First-principles data

We ran PBEsol on Mn₂Fe₂Co (space group R3̄m) and found that its E_form is 0.04 eV per atom.

We ran HSE06 on Sc₂SiSe (space group Cmcm) (remark: doubtful: it includes the strain energy of another functional's geometry) and found that its E_form is -1.37 eV per atom.